DFT results

* V_Ga near the interface of Al₂O₃ with the As-terminated (001) face of In₀.₅Ga₀.₅As, 8.4 Å from interface 2 on the In₀.₅Ga₀.₅As side, lower As-terminated In₀.₅Ga₀.₅As (001) abutting Al₂O₃, 4×As coordination: HSE (remark: one site in one model; shallow levels aren't counted; the defect moves or rebonds away from this site) equilibrium defect charge state across the full band gap of In₀.₅Ga₀.₅As 1 e